DFT results

WC+SOC gives HfZrNi2Au (space group Cmmm) (+2% biaxial strain in the (001) plane) (remark: doubtful) a density of states within about 0.2 eV of the Fermi level of 0.595 states/eV per atom. DFT-r2SCAN gives niobium tantalum carbide (Nb₄TaC₄) (space group I4/m, no. 87) a density of states within about 0.2 eV of the Fermi level of 0.333 states/eV per atom.